Task: estimate the r²SCAN+rVV10 result for Cr2ZrTe4 (space group Cm).
Answer: shear modulus 26 GPa and E-modulus 67 GPa

Task: estimate the r2SCAN result for ScZrFe2RuAl (space group Cmc21).
Answer: shear modulus 66 GPa and E-modulus 171 GPa

Q: What does r²SCAN+rVV10 give for Hg1 K2 Te1 (space group #225)?
A: The shear modulus is 12 GPa and the E-modulus is 30 GPa.

Q: What does r²SCAN+rVV10 give for Li3 O12 Sb4 (space group #2)?
A: The shear modulus is 41 GPa and the E-modulus is 107 GPa.

Q: What does r2SCAN give for Ca2 Cu1 Ga3 P4 (space group #160)?
A: The shear modulus is 55 GPa and the E-modulus is 132 GPa.

Task: estimate the r2SCAN result for O4 Ti1 V1 (space group #12).
Answer: shear modulus 63 GPa and E-modulus 169 GPa

Task: estimate the r²SCAN+rVV10 result for Ho3Er3Ta4B20 (space group P6/mmm).
Answer: shear modulus 222 GPa and E-modulus 504 GPa

Task: estimate the r²SCAN+U result for Co1 Mo9 Na20 O40 (space group #82).
Answer: shear modulus 33 GPa and E-modulus 84 GPa

Task: estimate the r2SCAN result for Br1 Li5 Te2 (space group #44).
Answer: shear modulus 13 GPa and E-modulus 32 GPa

Task: estimate the PBEsol result for Si2 Ti2 V1 (space group #127).
Answer: shear modulus 113 GPa and E-modulus 277 GPa

Task: estimate the r²SCAN+rVV10 result for Cs1 Hg4 (space group #139).
Answer: shear modulus 5 GPa and E-modulus 15 GPa

Q: What does r2SCAN give for Co3 Ir1 Pd4 (space group #166)?
A: The shear modulus is 82 GPa and the E-modulus is 217 GPa.

Q: What does r2SCAN give for F2 La2 O1 Se1 (space group #176)?
A: The shear modulus is 41 GPa and the E-modulus is 105 GPa.

Q: What does r²SCAN+rVV10 give for C2 Li2 (space group #71)?
A: The shear modulus is 31 GPa and the E-modulus is 75 GPa.

Task: estimate the r2SCAN result for Cl1 N1 Sc2 (space group #194).
Answer: shear modulus 76 GPa and E-modulus 182 GPa

Q: What does r2SCAN give for Al2 Co1 Li1 (space group #225)?
A: The shear modulus is 76 GPa and the E-modulus is 187 GPa.